Compound; Symmetry; System; Functional; Remark; Result
GeO8Si2Sn; #1; -; PW91; -; mean electron effective mass 0.68 electron masses
diamond (C); -; (1 1 1) surface plane, 18.6 Å thick hydrogen-passivated film; GGA-PBEsol; -; ionization potential 3.30 eV
CdGeP2; #160; Al on the Ge site, substitution level 1/7; LDA; -; density of states within about 0.4 eV of the Fermi level 0.247 states/eV per atom
InSb; -; (100) slab, t ≈ 14 Å, outermost Sb atoms replaced with Bi; GGA-PBEsol; -; density of states within about 0.2 eV of the Fermi level 0.448 states/eV per atom
Al2GaIn3N6; #156; neutral N vacancy defect (site 2 of 6), supercell size: 36 atoms, reference: pure elements; PET-OMat-S (machine-learned potential); -; formation energy 3.03 eV
AsIn2N; #123; -; GGA-PBEsol; -; calculated band gap 0.00 eV
Ni6TlAlN2; P4/mmm; neutral Al vacancy, 40-atom cell; GGA-PBEsol; -; "mean outward shift of the defect site's first shell of neighbours 0.096 Å; largest shift of a host atom 0.112 Å"
Be2GaTi3; #164; -; GGA-PBE; doubtful: it includes the strain energy of another functional's geometry; formation energy -0.18 eV per atom
Al4InSb5; #8; neutral Al vacancy defect (site 1 of 4), supercell size: 30 atoms, reference: pure elements; PET-OMat-S (machine-learned potential); -; formation energy 2.31 eV
Al3AsGa3P5; #156; -; GGA-PBEsol; -; "calculated widest gap near the Fermi level 1.150 eV; calculated gap between filled and empty levels 1.150 eV"
Si3C2Ge; P21; P substituting for C (site 1 of 2), 1 in 8; PBEsol0; -; "calculated widest gap near the Fermi level 0.636 eV; calculated gap between filled and empty levels 0.000 eV"
CuNi2Sn; #40; -; GGA-PBEsol; -; "lattice constant a 4.236 Å; lattice constant b 9.214 Å; lattice constant c 5.253 Å; density 9.706 g/cm³; mean distance to the nearest neighbour 2.532 Å; shortest distance between two atoms 2.503 Å"